1. SnRu2Y5 (I4/mcm): r²SCAN average Bader volume per Y atom 18.8 Å³, average Bader volume per Ru atom 32.0 Å³, average Bader volume per Sn atom 44.8 Å³